We ran DFT-r2SCAN on Al substituting for Ge in MgPt7Ge2Bi2 (Fmmm) (1 in 4) and found that its ΔE_sub is -0.22 eV.